First-principles data

* PdSrO₂ [Cmme, no. 67]: DFT-r2SCAN 4d orbital population per Pd atom (occupied states) 8.6, band center ε_4d − E_F of occupied Pd states -2.64 eV, 2p orbital population per O atom (occupied states) 5.1, band center ε_2p − E_F of occupied O states -3.18 eV
* SrMnPuO6 [P-31c]: DFT-r2SCAN total magnetic moment per atom 0.56 Bohr magnetons per atom
* CuPtPd₄ [P2/m, no. 10]: DFT-r2SCAN mean atoms-in-molecules (AIM) charge on Pd -0.02 e, mean atoms-in-molecules (AIM) charge on Pt -0.28 e, mean atoms-in-molecules (AIM) charge on Cu 0.36 e
* NpRh₂Cs₂S₆ [C2/m, no. 12]: r2SCAN+rVV10 shifted to the HSE06 gap long-wavelength refractive index 2.65, electronic contribution to the dielectric constant 7.01, optical constant n at 589 nm 2.99, Δn(λ → ∞) 0.349, Δn at 589 nm 0.590, energy at which direct absorption first reaches 1 per micrometre 2.31 eV
* In₃Au₂La₂ [C2/m, no. 12]: DFT-r2SCAN 5d orbital population per La atom (occupied states) 2.2, band center ε_5d − E_F of occupied La states -2.11 eV, 4f orbital population per La atom (occupied states) 0.2, band center ε_4f − E_F of occupied La states -1.69 eV, 5d orbital population per Au atom (occupied states) 9.5, band center ε_5d − E_F of occupied Au states -4.90 eV
* In₁₀Ag₂Ba [Fmmm, no. 69]: DFT-r2SCAN real dielectric function ε_1(633 nm) -27, imaginary part of the dielectric constant at a wavelength of 633 nm 26
* LaB₂C [Pbam, no. 55]: DFT-r2SCAN absorption cross section per particle volume (C_abs/V) for a small sphere immersed in water, 400 to 700 nm 19 μm²/μm³, absorption cross section per particle volume (C_abs/V) for a small sphere immersed in water, 700 to 1350 nm 7.9 μm²/μm³
* VCN₂F [Cmcm, no. 63]: DFT-HSE06 calculated minimum direct energy gap 2.92 eV
* In₂ZnSe₃S [P1, no. 1]: r2SCAN with spin–orbit coupling valence-band split-off energy 0.30 eV, valence-band spin splitting 0.00 meV, VB spin-splitting coefficient α 0.21 eV Å, spin splitting of the conduction band 0.00 meV, coefficient α of the linear-in-k spin splitting in the conduction band 0.17 eV Å
* C₂₆H₂₈CoF₂N₄O₁₀ [P1̄, no. 2]: r2SCAN+rVV10 calculated minimum direct energy gap 1.89 eV
* C12H17NO7 [C2]: r2SCAN+rVV10 2p orbital population per C atom (occupied states) 2.5, carbon 2p band centre (filled states only, valence band top at zero) -5.00 eV, 1s orbital population per H atom (occupied states) 0.7, hydrogen 1s band centre (filled states only, valence band top at zero) -4.96 eV, 2p orbital population per O atom (occupied states) 4.5, oxygen 2p band centre (filled states only, valence band top at zero) -3.50 eV
* CaMg5Se6 [C2/m]: DFT-r2SCAN bulk/shear modulus ratio 1.49, longitudinal elastic wave velocity (v_l) 5.39 km/s, v_t 3.21 km/s, mean sound speed 3.56 km/s, Debye temperature 381 K, minimal lattice thermal conductivity (k_min) 0.85 W/(m K)
* VNbAlO₆ [P4₂nm, no. 102]: r2SCAN+U ΔH_f -2.91 eV per atom
* V₃CoO₈ [P1, no. 1]: r2SCAN+U shifted to the HSE06 gap long-wavelength refractive index 1.87, electronic contribution to the dielectric constant 3.50, optical constant n at 589 nm 2.06, Δn(λ → ∞) 0.034, Δn at 589 nm 0.058, energy at which direct absorption first reaches 1 per micrometre 2.29 eV
* Ti4FeCo [Cmmm]: DFT-r2SCAN nearest-neighbour bond length d(Ti–Fe) 2.57 Å, nearest-neighbour bond length d(Ti–Co) 2.58 Å
* ScNaRbCl₅ [C2/c, no. 15]: r2SCAN+rVV10 nearest-neighbour bond length d(Sc–Cl) 2.46 Å, nearest-neighbour bond length d(Na–Cl) 2.62 Å, nearest-neighbour bond length d(Rb–Cl) 3.24 Å
* Na2Pt3Ga [R-3m]: DFT-r2SCAN ε″ (interband, 3 eV) 12, ε″ (interband, 5 eV) 4.2
* ZrIrPdAl [F-43m]: DFT-r2SCAN ΔH_f -0.91 eV per atom
* TiK₂Te₂Se [P1̄, no. 2]: r2SCAN+rVV10 nearest-neighbour bond length d(Ti–Se) 2.44 Å, nearest-neighbour bond length d(Ti–Te) 2.55 Å, nearest-neighbour bond length d(K–Te) 3.48 Å
* La₂C₂Se [C2/c, no. 15]: DFT-r2SCAN mean atomic volume 21.9 Å³ per atom
* Tl₃Ho₅ [P6₃/mcm, no. 193]: DFT-r2SCAN N(E_F) with SOC 1.02 per eV per atom
* C14H11Cl3N4O2 [P-1]: DFT-r2SCAN r2SCAN E_g w/o SOC 3.47 eV
* YZn3Al [I4mm]: DFT-r2SCAN ε″ (interband, 3 eV) 16, ε″ (interband, 5 eV) 6.8
* LaWN3 [R3c]: DFT-r2SCAN electron density-of-states effective mass 3.1 mₑ, 300 K effective density of conduction-band states N_C 1.4e+20 cm⁻³, energy distance from the lowest conduction band to the next 0.00 eV, effective hole mass 1.4 mₑ, effective hole mass for density of states calculations 3.2 mₑ, effective density of states in the valence band at 300 K 1.5e+20 cm⁻³
* InMnMgCl₅ [C2/c, no. 15]: r2SCAN+U+rVV10 AFM ordering temperature (T_N) 1.7 K, mean-field estimate of the ordering temperature 2.5 K, Curie–Weiss θ -3.6 K, energy width of the spin-wave spectrum 0.30 meV, speed of the fastest magnons 0.18 km/s, spin-wave velocity along the slowest direction 0.08 km/s
* RbNiSe₂O₈ [R3̄, no. 148]: r2SCAN+U total magnetic moment per atom 0.00 Bohr magnetons per atom
* WTeSe [C2/m, no. 12]: r2SCAN+rVV10 G 24.9 GPa, Young's modulus E 62.9 GPa, Poisson's ratio σ 0.26, mass per unit volume 9.03 g cm⁻³, bulk modulus −V(∂P/∂V) 29.7 GPa, universal elastic anisotropy (A_U) 7.1
* Al₂Ba₃N₄ [Pnna, no. 52]: DFT-HSE06 calculated E_gap 2.59 eV
* SnInAsSe [P3m1, no. 156]: r2SCAN+rVV10 pressure derivative of the band gap -98.9 meV/GPa, calculated hydrostatic deformation potential of the gap (dE_g/dlnV) 2.49 eV, calculated hydrostatic deformation potential of the lowest direct gap (dE/d ln V) 2.07 eV, bulk modulus −V(∂P/∂V) 25.2 GPa
* BiSrCs [P4/nmm, no. 129]: r2SCAN+rVV10 E(VB) − E(VB−1) 0.00 eV
* Sr6I7Br5 [Amm2]: r2SCAN+rVV10 ΔH_f -2.09 eV per atom
* Ni₂MnCr [I4/mmm, no. 139]: DFT-r2SCAN average Bader volume per Cr atom 10.6 Å3, average Bader volume per Mn atom 11.0 Å3, average Bader volume per Ni atom 12.7 Å3